HISS run on tetragonal Pd3Au [I4/mmm], at 8 GPa (remark: doubtful: it relaxed to a cell whose proportions differ from the given one's by over 8%) finished: volume per atom = 14.9 A^3/atom